Computed values

1. ScRuGa5 (P4/mmm, No. 123), point defect O_i^{0}, supercell size: 28 atoms, reference: pure elements: mBEEF (remark: doubtful: it includes the strain energy of another functional's geometry) defect formation energy -2.2 eV
2. CsTe2O6 (Fd-3m, No. 227), point defect Cs_i^{0}, supercell size: 36 atoms, reference: pure elements: rMS-RPBEl (remark: doubtful: it includes the strain energy of another functional's geometry) defect formation energy 2.3 eV
3. MnPd6Al (P4/mmm, No. 123), point defect Al_Mn^{0}, supercell size: 32 atoms, reference: pure elements: PBEsol defect formation energy -1.7 eV
4. IrNiSe4 (C2/m), neutral Se vacancy (next to 2 Ir and 1 Ni), 36-atom cell, from the pure elements: PET-OMat-S (machine-learned potential) (remark: doubtful: it includes the strain energy of another functional's geometry) defect formation energy 1.5 eV
5. SnGe7SeTe7 (P1), neutral Ge vacancy (site 6 of 7), 32-atom cell, from the pure elements: MACE-MPA-0 (machine-learned potential) defect formation energy 0.1 eV
6. KBaHgSb (F-43m, No. 216), point defect V_Ba^{0}, supercell size: 32 atoms, reference: pure elements: r²SCAN+SOC (remark: doubtful: it includes the strain energy of another functional's geometry) defect formation energy 3.6 eV
7. Co2PtNi (I4/mmm, No. 139), point defect Ni_Pt^{0}, supercell size: 36 atoms, reference: pure elements: r²SCAN+rVV10 (remark: doubtful: it includes the strain energy of another functional's geometry) defect formation energy 0.6 eV
8. Cs2LiYI6 (Fm-3m), neutral Cs vacancy, 40-atom cell, from the pure elements: MACE-MPA-0 (machine-learned potential) defect formation energy 3.1 eV
9. MgCuIn4 (I4/mcm), neutral Cu-on-In antisite, 24-atom cell, from the pure elements: SevenNet-0 (machine-learned potential) defect formation energy 0.3 eV
10. Ta2NbWC3 (R3m, No. 160), point defect W_Ta^{0} (3-fold site), supercell size: 28 atoms, reference: pure elements: HSE06 (remark: doubtful: it includes the strain energy of another functional's geometry) defect formation energy 1.0 eV
11. Ga3Al3N5P (Cm, No. 8), point defect Al_i^{0}, supercell size: 36 atoms, reference: pure elements: LDA (remark: doubtful: it includes the strain energy of another functional's geometry) defect formation energy 3.8 eV
12. PdZn8 (I4/mmm, No. 139), point defect H_i^{0}, in the zinc-rich limit, using a cell of 27 atoms: r²SCAN+SOC defect formation energy 1.3 eV
13. HfVO4 (P2/c, No. 13), point defect Vac_O^{0} (4-fold site), supercell size: 24 atoms, reference: pure elements: r2SCAN defect formation energy 5.2 eV
14. Au2Cu (P-62m, No. 189), point defect N_i^{0}, in the gold-rich limit, using a cell of 27 atoms: PET-MAD-S 1.6 (machine-learned potential) defect formation energy 3.0 eV
15. Ta3WSe8 (Cm, No. 8), point defect V_Se^{0} (site 8 of 8), supercell size: 36 atoms, reference: pure elements: mBEEF (remark: doubtful: it includes the strain energy of another functional's geometry) defect formation energy 1.9 eV
16. Co4PtNi3 (Pmma, No. 51), point defect Pt_Co^{0} (site 1 of 2), supercell size: 32 atoms, reference: pure elements: MACE-MPA-0 (machine-learned potential) defect formation energy 0.1 eV
17. RbNa4I5 (C2/m), neutral Na interstitial, 30-atom cell, from the pure elements: MACE-MPA-0 (machine-learned potential) defect formation energy 0.1 eV
18. YSc3Ni4 (R-3m, No. 166), point defect V_Y^{0}, supercell size: 32 atoms, reference: pure elements: r2SCAN defect formation energy 3.1 eV
19. Sn3Ge7Si2 (P3m1, No. 156), point defect V_Ge^{0} (site 2 of 7), supercell size: 36 atoms, reference: pure elements: PBEsol defect formation energy 1.9 eV
20. W2RuCuAl4 (Pmm2, No. 25), point defect V_Cu^{0}, supercell size: 32 atoms, reference: pure elements: WC (remark: doubtful: it includes the strain energy of another functional's geometry) defect formation energy 1.3 eV
21. Rb3TaS2Se2 (Fmm2, No. 42), point defect V_Rb^{0} (next to 4 S and 2 Se), supercell size: 32 atoms, reference: pure elements: PBEsol (remark: doubtful) defect formation energy 3.5 eV
22. Sn4SiGe3 (Pm), neutral Ge vacancy (next to 1 Si and 3 Sn), 32-atom cell, from the pure elements: SevenNet-0+D3(BJ) (machine-learned potential) (remark: doubtful: a label or description may not fit the structure that was computed) defect formation energy 0.0 eV
23. Pb7S3Se4 (C2/m), neutral Se-on-S antisite (site 2 of 2), 42-atom cell, from the pure elements: PET-OMat-S (machine-learned potential) defect formation energy 0.0 eV
24. Zr3Pd2In (P4/mmm), neutral Pd vacancy, 24-atom cell, from the pure elements: r²SCAN+SOC (remark: doubtful: it includes the strain energy of another functional's geometry) defect formation energy 2.3 eV
25. Mg2PtPd (Cmmm, No. 65), point defect V_Mg^{0}, supercell size: 32 atoms, reference: pure elements: HSE06 (remark: doubtful: it includes the strain energy of another functional's geometry) defect formation energy 2.6 eV
26. HfZr2MoC4 (R3m, No. 160), point defect V_Hf^{0}, supercell size: 32 atoms, reference: pure elements: PET-MAD-S 1.6 (machine-learned potential) defect formation energy 7.5 eV
27. manganese disulphide (Pm, No. 6), point defect V_S^{0} (site 4 of 4), in the manganese-rich limit, using a cell of 24 atoms: vdW-DF2 (remark: doubtful: it includes the strain energy of another functional's geometry) defect formation energy 0.2 eV
28. Zr8In2C3N3 (P-3m1, No. 164), point defect V_In^{0}, supercell size: 48 atoms, reference: pure elements: HSE06 (remark: doubtful: it includes the strain energy of another functional's geometry) defect formation energy 3.2 eV
29. Ca2RhN2 (I4/mmm, No. 139), point defect V_Ca^{0}, supercell size: 25 atoms, reference: pure elements: PBEsol defect formation energy 4.7 eV
30. BaCa2Zn2Ga2 (R-3m, No. 166), point defect V_Ga^{0}, supercell size: 28 atoms, reference: pure elements: MACE-MPA-0 (machine-learned potential) defect formation energy 1.6 eV
31. InAlO2 (R-3m, No. 166), point defect O_i^{0}, supercell size: 28 atoms, reference: pure elements: HSE06 (remark: doubtful: it includes the strain energy of another functional's geometry) defect formation energy 0.1 eV
32. Ba2Pt4NiGe3 (P-4m2, No. 115), point defect V_Pt^{0} (site 1 of 3), supercell size: 30 atoms, reference: pure elements: r²SCAN+rVV10 defect formation energy 1.4 eV